optB88-vdW gives W4Cr9 (space group R-3m) (remark: doubtful: it includes the strain energy of another functional's geometry) a formation energy per atom of 0.08 eV atom⁻¹.

r2SCAN gives Sc4Pt2AuAg(11-20) (space group R-3m) (4.7 Å thick film) a DOS near EF (about ±0.2 eV) of 0.890 states/eV per atom.

vdW-DF2 predicts that BaAgSb (space group P63/mmc) has a calculated HOMO-LUMO gap of 0.119 eV.

SevenNet-l3i5 (machine-learned potential) predicts that BaPt2Al2 (space group I4/mmm) has a G_Hill of 22.02 GPa, a VRH-averaged elastic modulus E of 58.58 GPa, an elastic modulus C11 of 80.30 GPa, an elastic modulus C12 of 46.68 GPa, an elastic modulus C13 of 46.62 GPa and an elastic modulus C33 of 76.68 GPa.

LDA predicts that Ce2Pd2In (space group P4/mbm) (remark: doubtful) has a spin polarization P close to the Fermi level of 4.87 %.

PBEsol gives a (100) film of La3B2N4 (about 7 Å thick, with Ce for the outermost La) a mean NN distance of 1.779 Å, a thickness excluding van der Waals radii of 5.329 Å and a nearest-neighbour distance from a substitution site to the rest of the slab of 2.228 Å.

DSH predicts that the Se_Cl defect in Rb2AuCl (space group R-3m) (1 in every 7 substituted) (remark: doubtful) has a calculated widest DOS gap near the Fermi level EF of 2.635 eV.

LDA gives Sb13SeTe21 (space group R3) (remark: doubtful: the moment doesn't fit the electron count, so bands are partly filled on this k-mesh) a max. atomic spin moment ms of 0.081 μ_B.

SOGGA predicts that the Te_Br defect in K3F2Br (space group Immm) (1 in every 5 substituted) has a total spin magnetic moment of the cell of 1 μ_B.

rVV10 gives a neutral Ti-on-Mo antisite (site 2 of 2) in TiMo3Te8 (space group Cm) (24-atom cell) a DOS near EF (about ±0.4 eV) of 0.507 states/eV per atom.

HSE03+SOC predicts that CaMgGe(100) (space group Pnma) (7.4 Å thick film) has a surface energy γ of 0.85 J/m².

PBEsol+DMFT gives a (10-11) film of VSn (about 8 Å thick, with In for the outermost Sn) a long-time d-shell moment in the paramagnet (maximum over sites) of 0.823 μ_B, a largest instantaneous d-shell magnetic moment of 2.143 μ_B and a QP mass enhancement of 1.542.

r2SCAN gives AuAg5Zn6(010) (space group Cmmm) (13.1 Å thick film) a mean NN distance of 2.658 Å, an extent of the slab's atomic coordinates along the surface normal of 11.76 Å and a smallest interatomic separation of 2.647 Å.

optB88-vdW predicts that the Hf_Ta defect in K3Ta2BiO9 (space group P-3m1) (1 in every 4 substituted) (remark: doubtful) has a total spin magnetic moment of the cell of 0.211 μ_B and a max. atomic spin moment ms of 0.025 μ_B.

vdW-DF3-opt1 predicts that the (001) surface of TlZnCl3 (space group C2/m) (14.6 Å film) (remark: doubtful: the cell may not be fully relaxed) has an electron affinity of 3.18 eV.

PBEsol predicts that the Ga_Zn defect (3-fold site) in PrZn3P3 (space group P63/mmc) (1 in every 18 substituted) has a DOS near EF (about ±0.4 eV) of 0.840 states/eV per atom, a spin polarization P close to the Fermi level of 93.23 %, a total spin magnetic moment of the cell of 12.99 μ_B and a max. atomic spin moment ms of 2.022 μ_B.